DFT results

When Pt on C's site in 4H-SiC in P63mc (4H polytype, quasi-cubic (k) C site, neutral, 1e20 defects/cm³) is calculated with r²SCAN + T-matrix and Boltzmann transport (remark: this method missed its lab check), the average rate of phonon scattering by defects at 2 THz is 8.4 ns⁻¹, the average rate of phonon scattering by defects at 3 THz is 610 ns⁻¹, the average rate of phonon scattering by defects at 4 THz is 230 ns⁻¹, the average rate of phonon scattering by defects at 6 THz is 75 ns⁻¹, the average rate of phonon scattering by defects at 8 THz is 120 ns⁻¹ and the average rate of phonon scattering by defects at 12 THz is 140 ns⁻¹. We ran PBEsol (partly with r²SCAN force constants) + T-matrix and Boltzmann transport on Ru on the In site in InP (q = +1, defect density 1×10²⁰ cm⁻³, without phonon-carrier scattering) (remark: the same calculation in r2SCAN missed its lab check on dopants that give free carriers; the defect's scattering is probably a little low; from a small supercell, whose images affect the defect strongly) and found that its average rate of phonon scattering by defects at 0.5 THz is 0.019 ns⁻¹, its average rate of phonon scattering by defects at 1 THz is 0.80 ns⁻¹, its average rate of phonon scattering by defects at 1.5 THz is 16 ns⁻¹, its average rate of phonon scattering by defects at 2 THz is 51 ns⁻¹ and its average rate of phonon scattering by defects at 3 THz is 11 ns⁻¹. We ran PBEsol (partly with r²SCAN force constants) + T-matrix and Boltzmann transport on Ti on the Ga site in GaAs (q = +1, defect density 1×10²⁰ cm⁻³, without phonon-carrier scattering) (remark: the same calculation in r2SCAN missed its lab check on dopants that give free carriers; the defect's scattering is probably a little low; from a small supercell, whose images affect the defect strongly) and found that its average rate of phonon scattering by defects at 0.5 THz is 0.099 ns⁻¹, its average rate of phonon scattering by defects at 1 THz is 2.3 ns⁻¹, its average rate of phonon scattering by defects at 1.5 THz is 22 ns⁻¹, its average rate of phonon scattering by defects at 2 THz is 57 ns⁻¹, its average rate of phonon scattering by defects at 3 THz is 40 ns⁻¹ and its average rate of phonon scattering by defects at 4 THz is 7.9 ns⁻¹. We ran r²SCAN + T-matrix and Boltzmann transport on interstitial H in wurtzite AlN in P63mc (charge -1, no free-carrier scattering, 1e20 defects/cm³) (remark: this method missed its lab check on dopants that give free carriers; the defect's scattering is probably a little low) and found that its average rate of phonon scattering by defects at 2 THz is 0.15 ns⁻¹, its average rate of phonon scattering by defects at 3 THz is 0.73 ns⁻¹, its average rate of phonon scattering by defects at 4 THz is 2.1 ns⁻¹, its average rate of phonon scattering by defects at 6 THz is 9.0 ns⁻¹, its average rate of phonon scattering by defects at 8 THz is 42 ns⁻¹ and its average rate of phonon scattering by defects at 12 THz is 35 ns⁻¹. When Mo on the Ga site in GaN (q = +3, defect density 1×10²⁰ cm⁻³, without phonon-carrier scattering) is calculated with r²SCAN + T-matrix and Boltzmann transport (remark: this method missed its lab check on dopants that give free carriers; the defect's scattering is probably a little low), the average rate of phonon scattering by defects at 1 THz is 0.065 ns⁻¹, the average rate of phonon scattering by defects at 1.5 THz is 0.35 ns⁻¹, the average rate of phonon scattering by defects at 2 THz is 1.2 ns⁻¹, the average rate of phonon scattering by defects at 3 THz is 7.3 ns⁻¹, the average rate of phonon scattering by defects at 4 THz is 40 ns⁻¹ and the average rate of phonon scattering by defects at 6 THz is 83 ns⁻¹. We ran PBEsol (partly with r²SCAN force constants) + T-matrix and Boltzmann transport on Mg on In's site in bixbyite In2O3 in Ia-3 (C2-symmetric In site, charge -1, no free-carrier scattering, 1e20 defects/cm³) (remark: the same calculation in r2SCAN missed its lab check on dopants that give free carriers; the defect's scattering is probably a little low) and found that its average rate of phonon scattering by defects at 0.5 THz is 0.013 ns⁻¹, its average rate of phonon scattering by defects at 1 THz is 0.19 ns⁻¹, its average rate of phonon scattering by defects at 1.5 THz is 0.90 ns⁻¹, its average rate of phonon scattering by defects at 2 THz is 2.8 ns⁻¹, its average rate of phonon scattering by defects at 3 THz is 14 ns⁻¹ and its average rate of phonon scattering by defects at 4 THz is 42 ns⁻¹. We ran HSE06 (partly with r²SCAN force constants) + T-matrix and Boltzmann transport on K on C's site in C in Fd-3m (charge +1, 2 unpaired electrons, no free-carrier scattering, 1e20 defects/cm³) (remark: the same calculation in r2SCAN missed its lab check on dopants that give free carriers; leaves out scattering by the defect's spin or reorientation; from a small supercell, whose images affect the defect strongly; rough, as it relaxed to another structure than r2SCAN's; that move may be an artifact of one k-point) and found that its average rate of phonon scattering by defects at 4 THz is 3.4 ns⁻¹, its average rate of phonon scattering by defects at 6 THz is 470 ns⁻¹, its average rate of phonon scattering by defects at 8 THz is 94 ns⁻¹, its average rate of phonon scattering by defects at 12 THz is 59 ns⁻¹, its average rate of phonon scattering by defects at 16 THz is 130 ns⁻¹ and its average rate of phonon scattering by defects at 24 THz is 140 ns⁻¹. We ran r²SCAN + T-matrix and Boltzmann transport on As on the O site in ZnO (neutral charge state, 1 unpaired electron, defect concentration 1 × 10²⁰ cm⁻³) (remark: this method missed its lab check; leaves out scattering by the defect's spin or reorientation) and found that its average rate of phonon scattering by defects at 1.5 THz is 50 ns⁻¹, its average rate of phonon scattering by defects at 2 THz is 190 ns⁻¹, its average rate of phonon scattering by defects at 3 THz is 75 ns⁻¹ and its average rate of phonon scattering by defects at 4 THz is 69 ns⁻¹. We ran HSE06 (partly with r²SCAN force constants) + T-matrix and Boltzmann transport on C on the Mg site in MgO (1 × 10²⁰ defects per cm³ in the -2 charge state, 2 unpaired spins each, carbon displaced to an interstitial-like position next to its vacated site, excluding scattering by free carriers) (remark: the same calculation in r2SCAN missed its lab check on dopants that give free carriers; the defect's scattering is probably a little low; leaves out scattering by the defect's spin or reorientation) and found that its average rate of phonon scattering by defects at 2 THz is 24 ns⁻¹, its average rate of phonon scattering by defects at 3 THz is 260 ns⁻¹, its average rate of phonon scattering by defects at 4 THz is 320 ns⁻¹, its average rate of phonon scattering by defects at 6 THz is 290 ns⁻¹, its average rate of phonon scattering by defects at 8 THz is 250 ns⁻¹ and its average rate of phonon scattering by defects at 12 THz is 270 ns⁻¹. We ran PBEsol (partly with r²SCAN force constants) + T-matrix and Boltzmann transport on La on Ga's site in ZnInGaO4 in R3m (ordered model, neutral, 1e20 defects/cm³) (remark: the same calculation in r2SCAN missed its lab check; the real, disordered material conducts heat much less well) and found that its average rate of phonon scattering by defects at 0.5 THz is 0.024 ns⁻¹, its average rate of phonon scattering by defects at 1 THz is 0.60 ns⁻¹, its average rate of phonon scattering by defects at 1.5 THz is 8.1 ns⁻¹, its average rate of phonon scattering by defects at 2 THz is 190 ns⁻¹, its average rate of phonon scattering by defects at 3 THz is 55 ns⁻¹ and its average rate of phonon scattering by defects at 4 THz is 46 ns⁻¹. We ran PBEsol (partly with r²SCAN force constants) + T-matrix and Boltzmann transport on Ge on the Ga site in β-Ga2O3 (tetrahedrally coordinated Ga site, charge state +1, free-carrier scattering neglected, defect concentration 1 × 10²⁰ cm⁻³) (remark: the same calculation in r2SCAN missed its lab check on dopants that give free carriers; the defect's scattering is probably a little low) and found that its average rate of phonon scattering by defects at 1.5 THz is 0.19 ns⁻¹, its average rate of phonon scattering by defects at 2 THz is 1.2 ns⁻¹, its average rate of phonon scattering by defects at 3 THz is 5.1 ns⁻¹, its average rate of phonon scattering by defects at 4 THz is 15 ns⁻¹ and its average rate of phonon scattering by defects at 6 THz is 20 ns⁻¹. When Sn on the Hf site in monoclinic HfO2 (q = -2, defect density 1×10²⁰ cm⁻³, without phonon-carrier scattering) is calculated with r²SCAN + T-matrix and Boltzmann transport (remark: this method missed its lab check on dopants that give free carriers; the defect's scattering is probably a little low; the host's anharmonic force constants fit less well than usual), the average rate of phonon scattering by defects at 1.5 THz is 5.6 ns⁻¹, the average rate of phonon scattering by defects at 2 THz is 18 ns⁻¹, the average rate of phonon scattering by defects at 3 THz is 50 ns⁻¹, the average rate of phonon scattering by defects at 4 THz is 62 ns⁻¹, the average rate of phonon scattering by defects at 6 THz is 80 ns⁻¹ and the average rate of phonon scattering by defects at 8 THz is 130 ns⁻¹. We ran HSE06 (partly with r²SCAN force constants) + T-matrix and Boltzmann transport on a substitutional As atom in Si (q = +1, defect density 1×10²⁰ cm⁻³, without phonon-carrier scattering) (remark: the same calculation in r2SCAN missed its lab check on dopants that give free carriers) and found that its average rate of phonon scattering by defects at 1 THz is 0.079 ns⁻¹, its average rate of phonon scattering by defects at 1.5 THz is 0.47 ns⁻¹, its average rate of phonon scattering by defects at 2 THz is 2.0 ns⁻¹, its average rate of phonon scattering by defects at 3 THz is 35 ns⁻¹, its average rate of phonon scattering by defects at 4 THz is 80 ns⁻¹ and its average rate of phonon scattering by defects at 6 THz is 40 ns⁻¹. When Ca on the Si site in zinc-blende GeSi (ordered structure, charge state -2, off-center Ca, free-carrier scattering neglected, defect concentration 1 × 10²⁰ cm⁻³) is calculated with HSE06 (partly with r²SCAN force constants) + T-matrix and Boltzmann transport (remark: the same calculation in r2SCAN missed its lab check on dopants that give free carriers; from a small supercell, whose images affect the defect strongly; the real, disordered material conducts heat much less well), the average rate of phonon scattering by defects at 0.5 THz is 0.067 ns⁻¹, the average rate of phonon scattering by defects at 1 THz is 1.3 ns⁻¹, the average rate of phonon scattering by defects at 1.5 THz is 15 ns⁻¹, the average rate of phonon scattering by defects at 2 THz is 170 ns⁻¹, the average rate of phonon scattering by defects at 3 THz is 130 ns⁻¹ and the average rate of phonon scattering by defects at 4 THz is 100 ns⁻¹. We ran PBEsol (partly with r²SCAN force constants) + T-matrix and Boltzmann transport on Be on the Zn site in ZnSe (neutral, defect concentration 1 × 10²⁰ cm⁻³) (remark: the same calculation in r2SCAN missed its lab check; a lower structure may have been missed; this charge state may not be the stable one) and found that its average rate of phonon scattering by defects at 0.5 THz is 0.027 ns⁻¹, its average rate of phonon scattering by defects at 1 THz is 0.63 ns⁻¹, its average rate of phonon scattering by defects at 1.5 THz is 5.3 ns⁻¹, its average rate of phonon scattering by defects at 2 THz is 23 ns⁻¹ and its average rate of phonon scattering by defects at 3 THz is 81 ns⁻¹. When P on the B site in c-BAs (neutral, defect concentration 1 × 10²⁰ cm⁻³) is calculated with HSE06 (partly with r²SCAN force constants) + T-matrix and Boltzmann transport (remark: the same calculation in r2SCAN missed its lab check; rough, as its electronic state depends on the k-points; the force constants are rough), the average rate of phonon scattering by defects at 1.5 THz is 12 ns⁻¹, the average rate of phonon scattering by defects at 2 THz is 280 ns⁻¹, the average rate of phonon scattering by defects at 3 THz is 150 ns⁻¹, the average rate of phonon scattering by defects at 4 THz is 76 ns⁻¹, the average rate of phonon scattering by defects at 6 THz is 69 ns⁻¹ and the average rate of phonon scattering by defects at 8 THz is 67 ns⁻¹. When a Fe interstitial defect in α-Al2O3 (q = +2, defect density 1×10²⁰ cm⁻³, without phonon-carrier scattering) is calculated with HSE06 (partly with r²SCAN force constants) + T-matrix and Boltzmann transport (remark: the same calculation in r2SCAN missed its lab check on dopants that give free carriers; the defect's scattering is probably a little low), the average rate of phonon scattering by defects at 2 THz is 1.1 ns⁻¹, the average rate of phonon scattering by defects at 3 THz is 6.0 ns⁻¹, the average rate of phonon scattering by defects at 4 THz is 21 ns⁻¹, the average rate of phonon scattering by defects at 6 THz is 160 ns⁻¹, the average rate of phonon scattering by defects at 8 THz is 190 ns⁻¹ and the average rate of phonon scattering by defects at 12 THz is 190 ns⁻¹. We ran PBEsol (partly with r²SCAN force constants) + T-matrix and Boltzmann transport on H on the N site in zinc-blende BN (charge state +1, 1 unpaired electron, free-carrier scattering neglected, defect concentration 1 × 10²⁰ cm⁻³) (remark: the same calculation in r2SCAN missed its lab check on dopants that give free carriers; the defect's scattering is probably a little low; leaves out scattering by the defect's spin or reorientation; from a small supercell, whose images affect the defect strongly) and found that its average rate of phonon scattering by defects at 3 THz is 0.90 ns⁻¹, its average rate of phonon scattering by defects at 4 THz is 3.2 ns⁻¹, its average rate of phonon scattering by defects at 6 THz is 21 ns⁻¹, its average rate of phonon scattering by defects at 8 THz is 97 ns⁻¹, its average rate of phonon scattering by defects at 12 THz is 270 ns⁻¹ and its average rate of phonon scattering by defects at 16 THz is 180 ns⁻¹. We ran PBEsol (partly with r²SCAN force constants) + T-matrix and Boltzmann transport on Li on the Si site in beta-Si3N4 (q = -3, defect density 1×10²⁰ cm⁻³, without phonon-carrier scattering) (remark: the same calculation in r2SCAN missed its lab check on dopants that give free carriers; the defect's scattering is probably a little low; this method makes the pure crystal's conductivity far too high) and found that its average rate of phonon scattering by defects at 2 THz is 1.3 ns⁻¹, its average rate of phonon scattering by defects at 3 THz is 12 ns⁻¹, its average rate of phonon scattering by defects at 4 THz is 16 ns⁻¹, its average rate of phonon scattering by defects at 6 THz is 170 ns⁻¹, its average rate of phonon scattering by defects at 8 THz is 170 ns⁻¹ and its average rate of phonon scattering by defects at 12 THz is 120 ns⁻¹. When a Si interstitial defect in Ge (q = +2, defect density 1×10²⁰ cm⁻³, without phonon-carrier scattering) is calculated with PBEsol (partly with r²SCAN force constants) + T-matrix and Boltzmann transport (remark: the same calculation in r2SCAN missed its lab check on dopants that give free carriers; from a small supercell, whose images affect the defect strongly; the host's gap nearly or wholly closes in this functional), the average rate of phonon scattering by defects at 0.5 THz is 0.016 ns⁻¹, the average rate of phonon scattering by defects at 1 THz is 0.35 ns⁻¹, the average rate of phonon scattering by defects at 1.5 THz is 12 ns⁻¹, the average rate of phonon scattering by defects at 2 THz is 36 ns⁻¹, the average rate of phonon scattering by defects at 3 THz is 39 ns⁻¹ and the average rate of phonon scattering by defects at 4 THz is 130 ns⁻¹. We ran PBEsol (partly with r²SCAN force constants) + T-matrix and Boltzmann transport on interstitial H in wurtzite BeO in P63mc (charge -1, no free-carrier scattering, 1e20 defects/cm³) (remark: the same calculation in r2SCAN missed its lab check on dopants that give free carriers; the defect's scattering is probably a little low) and found that its average rate of phonon scattering by defects at 3 THz is 0.63 ns⁻¹, its average rate of phonon scattering by defects at 4 THz is 1.9 ns⁻¹, its average rate of phonon scattering by defects at 6 THz is 9.5 ns⁻¹, its average rate of phonon scattering by defects at 8 THz is 38 ns⁻¹, its average rate of phonon scattering by defects at 12 THz is 120 ns⁻¹ and its average rate of phonon scattering by defects at 16 THz is 120 ns⁻¹.